Computed values

tetragonal Ag4Br2ClI (space group No. 121); r²SCAN+rVV10; average electron effective mass: 0.25 m₀
tetragonal GeNiRuV (space group No. 119); r2SCAN meta-GGA; dNN(Ni–Ge): 2.59 Å; dNN(V–Ni): 2.59 Å; dNN(V–Ru): 2.59 Å
monoclinic Ir3Ni (space group No. 12); r2SCAN meta-GGA; formation energy: 0.01 eV/atom
hexagonal CaLa2Mg6 (space group No. 191); r2SCAN meta-GGA; orbital-resolved DOS at EF for Ca 3d (eV⁻¹ per Ca atom): 0.70; orbital-resolved DOS at EF for La 5d (eV⁻¹ per La atom): 1.38; orbital-resolved DOS at EF for La 4f (eV⁻¹ per La atom): 0.13
C22H27Cl2NPb (space group C2); r²SCAN+rVV10; compression modulus: 13 GPa
triclinic B10O21Pb6 (space group No. 2); r2SCAN meta-GGA; calculated direct band gap: 4.09 eV; calculated band gap with SOC: 3.40 eV
orthorhombic Br2CaI2K2 (space group No. 71); r²SCAN+rVV10; energy separation between the two highest valence bands: 0.16 eV
trigonal Br8CsIn3 (space group No. 164); r²SCAN+rVV10; dNN(In–Br): 2.50 Å; dNN(Cs–Br): 3.65 Å
orthorhombic Cu11Sb3 (space group No. 38); r2SCAN meta-GGA; real part of the dielectric function at 633 nm: -7.3; imaginary relative permittivity (2nk) at 633 nm: 26
monoclinic C6H8KN5O2 (space group No. 15); r²SCAN+rVV10; dNN(O–H): 0.98 Å; dNN(C–H): 1.08 Å; closest N–N contact distance: 1.31 Å; dNN(C–N): 1.34 Å; closest C–C contact distance: 1.38 Å; dNN(K–O): 2.69 Å
tetragonal B4H20MgN4Na2 (space group No. 88); r2SCAN meta-GGA; hole effective mass mh* in the (001) plane: 4.9 m₀; hole mass parallel to the c-axis: 50 m₀
monoclinic AuCl3Pb (space group No. 14); r²SCAN+rVV10; mean atomic volume: 25.4 Å³ per atom
Zr2PtSi2 (space group Immm); r2SCAN meta-GGA; compression modulus: 175 GPa
triclinic copper tungstate (space group No. 2); HSE06 hybrid DFT; calculated energy gap: 3.52 eV [experiment: band gap 2.25 eV]
monoclinic Ca5F12Li2 (space group No. 12); r²SCAN shifted to the HSE06 gap; n(0): 1.44; high-frequency dielectric constant ε∞: 2.06; 589 nm refractive index: 1.44; optical anisotropy Δn in the long-wavelength limit: 0.015; birefringence (λ = 589 nm): 0.015; V-number: 100
hexagonal C2Cr4GaS (space group No. 187); r2SCAN meta-GGA; average QTAIM atomic volume of Cr: 9.2 Å³; average QTAIM atomic volume of Ga: 18.9 Å³; average QTAIM atomic volume of C: 10.7 Å³; average QTAIM atomic volume of S: 16.7 Å³
tetragonal Au3BaGa (space group No. 107); r2SCAN meta-GGA; barium electric field gradient (Vzz): -2.69 ×10²¹ V/m²; asymmetry parameter η of the Ba EFG tensor: 0.00; Ba quadrupolar coupling constant CQ (absolute value): 15.3 MHz; highest Ba NQR frequency: 7.67 MHz; gallium electric field gradient (Vzz): -1.22 ×10²¹ V/m²; asymmetry parameter η of the Ga EFG tensor: 0.00
tetragonal Ba2CrMoO6 (space group No. 139); r²SCAN+U; compression modulus: 169 GPa
monoclinic La6Se5 (space group No. 12); r²SCAN+rVV10; elastic tensor component C44: 45.6 GPa; elastic tensor component C55: 48.6 GPa; elastic tensor component C66: 31.8 GPa; elastic tensor component C15: -21.2 GPa; elastic tensor component C25: 20.5 GPa; elastic tensor component C35: -0.5 GPa
tetragonal CoMn2N2 (space group No. 139); r2SCAN meta-GGA; compression modulus: 145 GPa
tetragonal As4CuPd3Sr2 (space group No. 115); r2SCAN meta-GGA; strontium electric field gradient (Vzz): 0.97 ×10²¹ V/m²; asymmetry parameter η of the Sr EFG tensor: 0.87; Sr quadrupolar coupling constant CQ (absolute value): 7.12 MHz; highest Sr NQR frequency: 1.11 MHz; copper electric field gradient (Vzz): 0.53 ×10²¹ V/m²; asymmetry parameter η of the Cu EFG tensor: 0.00
orthorhombic AgCl4Rb2Tl (space group No. 63); r²SCAN+rVV10; silver electric field gradient (Vzz): 2.17 ×10²¹ V/m²; asymmetry parameter η of the Ag EFG tensor: 0.37
orthorhombic C4N6Pb (space group No. 62); r²SCAN shifted to the HSE06 gap; n(0): 1.95; high-frequency dielectric constant ε∞: 3.81; 589 nm refractive index: 2.01; optical anisotropy Δn in the long-wavelength limit: 0.605; birefringence (λ = 589 nm): 0.666; V-number: 22
Nd2MoO6 (space group I41/acd); r2SCAN meta-GGA; Nd 5d electron count per atom (filled states): 1.2; occupied Nd 5d band centre relative to the VBM: -2.16 eV; Mo 4d electron count per atom (filled states): 3.4; occupied Mo 4d band centre relative to the VBM: -4.74 eV; O 2p electron count per atom (filled states): 4.8; occupied O 2p band centre relative to the VBM: -2.33 eV